First-principles data

r2SCAN predicts that BaAl₄O₇ (C2/c) (at 600 kelvin) has a lattice thermal conductivity of 3.8 W m-1 K-1, an isotopically pure lattice thermal conductivity of 3.9 W m-1 K-1, a κ_L at 100 nm grain size of 3.1 W m-1 K-1, a lattice thermal diffusivity α_L of 1.5 mm²/s, a C_V per unit volume of 2.65 MJ/(m³ K) and a heat-capacity-weighted anharmonic linewidth (% of frequency) of 2.6.